Compound & Symmetry & Theory & Longitudinal modulus, as AMSET was given it [GPa] \\
\hline
RhTe6Cl3 & R-3c & strained cells' stresses (r²SCAN+rVV10) & 35 \\